Calculated properties

Crystal  Case  Theory  Remark  Segregation energy E_seg relative to the slab centre (negative = favourable) [eV per Al]
slab model of the monoclinic HfO2 (111) surface (P21/c, free-standing, 6 cation layers)  bare, defects per 49 Å²: 2 Al on Hf and 1 V_O, dopant position: cation layer 2 (surface = 1)  r²SCAN on r²SCAN+rVV10 geometries  the same calculation in r2SCAN+rVV10 missed its lab check  -0.503